At the transition-state theory on HSE06-D3(BJ)//r²SCAN+rVV10 level, the reaction O-Zr(C5H5)(NMe2)(OH)* + H2O → O-Zr(C5H5)(OH)2* + HNMe2 (co-reactant's ligand exchange; following O-H* + ZrCp(NMe2)3 → O-Zr(C5H5)(NMe2)2* + HNMe2 and then O-Zr(C5H5)(NMe2)2* + H2O → O-Zr(C5H5)(NMe2)(OH)* + HNMe2; the grafted Zr is bonded to one O of the surface) on α-cristobalite SiO$_2$(101) surface with 4.9 single silanol groups/nm² (1.63 nm² cell) (remark: r2SCAN+rVV10 missed its lab check on barriers) shows a log10 of the reaction rate per free site (s⁻¹) from the gas phase at 1 Torr and 400 °C of 4.9, a decadic logarithm of the unimolecular rate constant (s⁻¹) for reaction of the adsorbed complex at 100 °C of 9.1, a decadic logarithm of the unimolecular rate constant (s⁻¹) for reaction of the adsorbed complex at 200 °C of 10.2, a decadic logarithm of the unimolecular rate constant (s⁻¹) for reaction of the adsorbed complex at 300 °C of 10.9 and a decadic logarithm of the unimolecular rate constant (s⁻¹) for reaction of the adsorbed complex at 400 °C of 11.4. According to transition-state theory on HSE06-D3(BJ)//r²SCAN+rVV10, the etch step (*Si)3SiCl + H2O(g) → (*Si)2SiCl(OH) + *SiH (H2O breaking the Si-Si back bond) on Cl-terminated Si(111) (one Cl per surface Si atom) (1.15 nm² cell) (remark: r2SCAN+rVV10 missed its lab check on barriers) has a log10 of the reaction rate per free site in s⁻¹ from the gas phase at 1 Torr and 25 °C of -34.8, a log10 of the reaction rate per free site in s⁻¹ from the gas phase at 1 Torr and 250 °C of -18.9, a log10 of the reaction rate per free site in s⁻¹ from the gas phase at 1 Torr and 600 °C of -10.3 and a decadic logarithm of the barrier-crossing rate constant in s⁻¹ from the adsorbed state at 25 °C of -28.4. According to transition-state theory on rev-vdW-DF2//r²SCAN+rVV10, the etch step (*Ge)2(*GeH)GeCl + HCl(g) → (*Ge)(*GeH)GeCl2 + *GeH (HCl breaking the Ge-Ge back bond) on Ge(100)-(2×1), with one H on each dimer atom (1.28 nm² cell) (remark: r2SCAN+rVV10 missed its lab check on barriers) has a log10 of the reaction rate per free site in s⁻¹ from the gas phase at 1 Torr and 25 °C of -15.4, a log10 of the reaction rate per free site in s⁻¹ from the gas phase at 1 Torr and 250 °C of -7.6, a log10 of the reaction rate per free site in s⁻¹ from the gas phase at 1 Torr and 600 °C of -3.3, a decadic logarithm of the barrier-crossing rate constant in s⁻¹ from the adsorbed state at 25 °C of -10.6, a decadic logarithm of the barrier-crossing rate constant in s⁻¹ from the adsorbed state at 250 °C of -0.8 and a decadic logarithm of the barrier-crossing rate constant in s⁻¹ from the adsorbed state at 600 °C of 4.5. According to transition-state theory on rev-vdW-DF2//r²SCAN+rVV10, the reaction N-Zr(C5H5)(NH2)2* + NH3 → N-Zr(NH2)3* + CpH (co-reactant's ligand exchange; following N-H* + ZrCp(NMe2)3 → N-Zr(C5H5)(NMe2)2* + HNMe2 and then N-Zr(C5H5)(NMe2)2* + NH3 → N-Zr(C5H5)(NH2)(NMe2)* + HNMe2 and then N-Zr(C5H5)(NH2)(NMe2)* + NH3 → N-Zr(C5H5)(NH2)2* + HNMe2; the grafted Zr is bonded to one NH of the surface) on (0001) surface of β-Si$_3$N$_4$ covered with NH$_2$ (6.0 nm⁻²) and NH (6.0 nm⁻²) (1.50 nm² cell) (remark: r2SCAN+rVV10 missed its lab check on barriers; a higher saddle may lie on the way) has a log10 of the reaction rate per free site (s⁻¹) from the gas phase at 1 Torr and 100 °C of -13.4, a log10 of the reaction rate per free site (s⁻¹) from the gas phase at 1 Torr and 200 °C of -10.0, a log10 of the reaction rate per free site (s⁻¹) from the gas phase at 1 Torr and 300 °C of -7.7, a log10 of the reaction rate per free site (s⁻¹) from the gas phase at 1 Torr and 400 °C of -6.1, a decadic logarithm of the unimolecular rate constant (s⁻¹) for reaction of the adsorbed complex at 100 °C of -9.7 and a decadic logarithm of the unimolecular rate constant (s⁻¹) for reaction of the adsorbed complex at 200 °C of -4.6. At the transition-state theory on r²SCAN+rVV10 level, the etch step *TiF + HF(g) → *TiF-F + H (on 1 O) (HF splitting its H-F bond; once the site has reacted with 1 HF) on bare r-TiO$_2$(110) (r = rutile) (1.15 nm² cell) (remark: not checked against measurements; a higher saddle may lie on the way; sensitive to the slab's thickness) shows a log10 of the reaction rate per free site (s⁻¹) from the gas at 1 Torr and 250 °C of 2.5, a log10 of the reaction rate per free site (s⁻¹) from the gas at 1 Torr and 600 °C of 2.6, a common logarithm of the elementary-step rate constant in s⁻¹ at 25 °C, referenced to the adsorbed state of -2.4, a common logarithm of the elementary-step rate constant in s⁻¹ at 250 °C, referenced to the adsorbed state of 4.4 and a common logarithm of the elementary-step rate constant in s⁻¹ at 600 °C, referenced to the adsorbed state of 8.0.